Computed values

We ran scalar-relativistic r2SCAN on an isolated neutral K–Mo atom pair (lowest electronic state found, classical scattering, repulsive part of the potential, vs. center-of-mass energy) (remark: not checked against measurements) and found that its σMT(E = 100 eV) is 4.07 Å², its σMT(E = 300 eV) is 2.46 Å², its σMT(E = 1000 eV) is 1.28 Å² and its σMT(E = 3000 eV) is 0.622 Å².
When an isolated neutral V–Ge atom pair (lowest electronic state found, classical scattering, repulsive part of the potential, vs. center-of-mass energy) is calculated with scalar-relativistic CCSD(T) (remark: not checked against measurements; less sure, as one determinant describes the pair poorly), the σMT(E = 100 eV) is 3.69 Å², the σMT(E = 300 eV) is 2.23 Å², the σMT(E = 1000 eV) is 1.12 Å² and the σMT(E = 3000 eV) is 0.574 Å².
When an isolated neutral Nb–In atom pair (lowest electronic state found, classical scattering, repulsive part of the potential, vs. center-of-mass energy) is calculated with scalar-relativistic MP2 (remark: not checked against measurements; less sure, as one determinant describes the pair poorly), the σMT(E = 100 eV) is 5.23 Å², the σMT(E = 300 eV) is 3.27 Å², the σMT(E = 1000 eV) is 1.84 Å² and the σMT(E = 3000 eV) is 0.996 Å².
We ran scalar-relativistic PBE0 on an isolated pair of neutral Be and Ti atoms (lowest electronic state found, classical scattering by the repulsive part of the potential, by centre-of-mass energy) (remark: not checked against measurements) and found that its σMT(E = 100 eV) is 1.76 Å², its σMT(E = 300 eV) is 0.900 Å², its σMT(E = 1000 eV) is 0.359 Å² and its σMT(E = 3000 eV) is 0.135 Å².
We ran scalar-relativistic CCSD(T) on an isolated neutral Ni–Cd atom pair (lowest electronic state found, classical scattering, repulsive part of the potential, vs. center-of-mass energy) (remark: not checked against measurements; less sure, as one determinant describes the pair poorly) and found that its σMT(E = 100 eV) is 4.31 Å² and its σMT(E = 300 eV) is 2.69 Å².
We ran scalar-relativistic r2SCAN on an isolated neutral Ru–W atom pair (lowest electronic state found, classical scattering, repulsive part of the potential, vs. center-of-mass energy) (remark: not checked against measurements) and found that its σMT(E = 100 eV) is 4.67 Å², its σMT(E = 300 eV) is 3.21 Å², its σMT(E = 1000 eV) is 1.93 Å² and its σMT(E = 3000 eV) is 1.09 Å².
When an isolated neutral O–K atom pair (lowest electronic state found, classical scattering, repulsive part of the potential, vs. center-of-mass energy) is calculated with scalar-relativistic ωB97M-V (remark: not checked against measurements), the σMT(E = 100 eV) is 2.07 Å², the σMT(E = 300 eV) is 1.22 Å², the σMT(E = 1000 eV) is 0.547 Å² and the σMT(E = 3000 eV) is 0.216 Å².
When an isolated neutral Zn–Cd atom pair (lowest electronic state found, classical scattering, repulsive part of the potential, vs. center-of-mass energy) is calculated with scalar-relativistic LDA (remark: not checked against measurements), the σMT(E = 100 eV) is 4.41 Å², the σMT(E = 300 eV) is 2.80 Å², the σMT(E = 1000 eV) is 1.51 Å² and the σMT(E = 3000 eV) is 0.806 Å².
When an isolated neutral Kr–Hg atom pair (lowest electronic state found, classical scattering, repulsive part of the potential, vs. center-of-mass energy) is calculated with scalar-relativistic ωB97M-V (remark: not checked against measurements), the σMT(E = 100 eV) is 5.33 Å², the σMT(E = 300 eV) is 3.40 Å², the σMT(E = 1000 eV) is 1.94 Å² and the σMT(E = 3000 eV) is 1.06 Å².
When an isolated neutral K–Bi atom pair (lowest electronic state found, classical scattering, repulsive part of the potential, vs. center-of-mass energy) is calculated with scalar-relativistic MP2 (remark: not checked against measurements), the σMT(E = 100 eV) is 5.16 Å², the σMT(E = 300 eV) is 3.09 Å², the σMT(E = 1000 eV) is 1.62 Å² and the σMT(E = 3000 eV) is 0.832 Å².
We ran scalar-relativistic LDA on an isolated neutral He–N atom pair (lowest electronic state found, classical scattering, repulsive part of the potential, vs. center-of-mass energy) (remark: not checked against measurements) and found that its σMT(E = 100 eV) is 0.566 Å², its σMT(E = 300 eV) is 0.254 Å², its σMT(E = 1000 eV) is 0.0757 Å² and its σMT(E = 3000 eV) is 0.0184 Å².
We ran scalar-relativistic Hartree-Fock on an isolated neutral Kr–I atom pair (lowest electronic state found, classical scattering, repulsive part of the potential, vs. center-of-mass energy) (remark: not checked against measurements) and found that its σMT(E = 100 eV) is 5.76 Å², its σMT(E = 300 eV) is 3.46 Å², its σMT(E = 1000 eV) is 1.86 Å² and its σMT(E = 3000 eV) is 0.967 Å².
We ran scalar-relativistic r2SCAN on an isolated neutral Se–I atom pair (lowest electronic state found, classical scattering, repulsive part of the potential, vs. center-of-mass energy) (remark: not checked against measurements) and found that its σMT(E = 100 eV) is 5.19 Å², its σMT(E = 300 eV) is 3.21 Å², its σMT(E = 1000 eV) is 1.77 Å² and its σMT(E = 3000 eV) is 0.923 Å².
When an isolated neutral P–K atom pair (lowest electronic state found, classical scattering, repulsive part of the potential, vs. center-of-mass energy) is calculated with scalar-relativistic PBE0 (remark: not checked against measurements), the σMT(E = 100 eV) is 3.38 Å², the σMT(E = 300 eV) is 1.91 Å², the σMT(E = 1000 eV) is 0.814 Å² and the σMT(E = 3000 eV) is 0.351 Å².
When an isolated pair of neutral Ti and Ge atoms (lowest electronic state found, classical scattering by the repulsive part of the potential, by centre-of-mass energy) is calculated with scalar-relativistic Hartree-Fock (remark: not checked against measurements), the σMT(E = 100 eV) is 3.82 Å², the σMT(E = 300 eV) is 2.26 Å², the σMT(E = 1000 eV) is 1.12 Å² and the σMT(E = 3000 eV) is 0.567 Å².
When an isolated neutral Ba–W atom pair (lowest electronic state found, classical scattering, repulsive part of the potential, vs. center-of-mass energy) is calculated with scalar-relativistic ωB97M-V (remark: not checked against measurements), the σMT(E = 100 eV) is 5.76 Å², the σMT(E = 300 eV) is 3.77 Å², the σMT(E = 1000 eV) is 2.17 Å² and the σMT(E = 3000 eV) is 1.22 Å².